{"compound": "Ta2CrCu", "space_group": "Fm-3m", "method": "HSE06", "enthalpy of formation [eV/atom]": 0.31}
{"compound": "Hf₆N₂O", "space_group": "No. 162", "method": "PBEsol", "remark": "doubtful: two programs disagree under PBEsol", "enthalpy of formation [eV/atom]": -1.49}
{"compound": "MnZnSi", "space_group": "P4/nmm", "method": "HSE06", "remark": "not the ground state; doubtful: the cell isn't fully relaxed", "enthalpy of formation [eV/atom]": 0.03}
{"compound": "Ta2FeMo2Ni", "space_group": "C2/m", "method": "PET-OMat-S (machine-learned potential)", "enthalpy of formation [eV/atom]": -0.07}
{"compound": "Mg₂ScCu", "space_group": "No. 139", "method": "r2SCAN+SOC", "enthalpy of formation [eV/atom]": -0.14}
{"compound": "Ta4Ru3", "space_group": "P6/mmm", "method": "TPSS", "enthalpy of formation [eV/atom]": -0.14}
{"compound": "RhNiAl2", "space_group": "Pmma", "method": "SevenNet-l3i5 (machine-learned potential)", "enthalpy of formation [eV/atom]": -0.89}
{"compound": "Te₃Se₅O₁₈", "space_group": "No. 146", "method": "LDA", "remark": "doubtful: it includes the strain energy of another functional's geometry", "enthalpy of formation [eV/atom]": -0.96}
{"compound": "ordered Ir₂Ge₀.₅Si₀.₅", "space_group": "No. 123", "method": "PBEsol", "enthalpy of formation [eV/atom]": -0.22}
{"compound": "ZrMo2S8", "space_group": "P-3m1", "method": "HSE06+D3(BJ)", "enthalpy of formation [eV/atom]": -0.54}
{"compound": "ordered Ga₀.₅In₀.₅As₀.₅Sb₀.₅", "space_group": "No. 25", "method": "PBEsol", "enthalpy of formation [eV/atom]": -0.13}
{"compound": "TiHf₂Ge₆", "space_group": "No. 21", "method": "PBEsol", "enthalpy of formation [eV/atom]": -0.52}
{"compound": "NaN₃", "space_group": "No. 140", "method": "vdW-DF-cx", "enthalpy of formation [eV/atom]": -0.29, "experiment": "NaN3 (R-3m): formation enthalpy 21 kJ/mol"}
{"compound": "PtIrGe₂", "space_group": "No. 26", "method": "LDA", "enthalpy of formation [eV/atom]": -0.47}
{"compound": "CaHgF₄", "space_group": "No. 123", "method": "PBEsol", "enthalpy of formation [eV/atom]": -2.69}
{"compound": "Sb₂O₂Se", "space_group": "No. 139", "method": "SCAN", "enthalpy of formation [eV/atom]": -0.91}
{"compound": "YHfRuAg", "space_group": "P4mm", "method": "LDA", "enthalpy of formation [eV/atom]": -0.40}
{"compound": "Cu4SnPbTe6", "space_group": "Cm", "method": "LDA", "remark": "doubtful: it includes the strain energy of another functional's geometry", "enthalpy of formation [eV/atom]": -0.05}
{"compound": "BaGe2O5", "space_group": "C2/c", "method": "LDA", "remark": "doubtful: it includes the strain energy of another functional's geometry", "enthalpy of formation [eV/atom]": -2.30}
{"compound": "Bi₆O₈S", "space_group": "No. 148", "method": "optPBE-vdW", "enthalpy of formation [eV/atom]": -1.27}
{"compound": "K₂PtP₂", "space_group": "No. 63", "method": "PET-OMAD-S (machine-learned potential)", "enthalpy of formation [eV/atom]": -0.53}
{"compound": "Fe₃CoB₂", "space_group": "No. 42", "method": "MACE-MPA-0 (machine-learned potential)", "enthalpy of formation [eV/atom]": -0.30}
{"compound": "LaYSc₂Au₄Al₄", "space_group": "No. 12", "method": "HSE06", "enthalpy of formation [eV/atom]": -0.83}
{"compound": "Mg₃Pt₂Au", "space_group": "No. 123", "method": "PBEsol", "enthalpy of formation [eV/atom]": -0.74}
{"compound": "BeHg₄S₃Te₂", "space_group": "No. 160", "method": "r2SCAN", "enthalpy of formation [eV/atom]": -0.23}
{"compound": "Zr₃InB₄", "space_group": "No. 47", "method": "MACE-MPA-0 (machine-learned potential)", "enthalpy of formation [eV/atom]": -0.75}
{"compound": "Ti₆PdPt", "space_group": "No. 200", "method": "SCAN+rVV10", "enthalpy of formation [eV/atom]": -0.66}
{"compound": "ordered NaHf₀.₅Zr₁.₅N₃", "space_group": "No. 8", "method": "SOGGA", "remark": "doubtful: it includes the strain energy of another functional's geometry", "enthalpy of formation [eV/atom]": -1.50}
{"compound": "HfNb2", "space_group": "P-62m", "method": "LDA", "remark": "doubtful: it includes the strain energy of another functional's geometry", "enthalpy of formation [eV/atom]": 0.29}
{"compound": "W3Rh", "space_group": "Pm-3n", "method": "SevenNet-0 (machine-learned potential)", "enthalpy of formation [eV/atom]": -0.14}
{"compound": "Sc4SnB2Se", "space_group": "P-6m2", "method": "r2SCAN", "enthalpy of formation [eV/atom]": -0.73}
{"compound": "Ba₂CrVSO₅", "space_group": "No. 107", "method": "LAK", "remark": "not the ground state; doubtful: it includes the strain energy of another functional's geometry", "enthalpy of formation [eV/atom]": -2.49}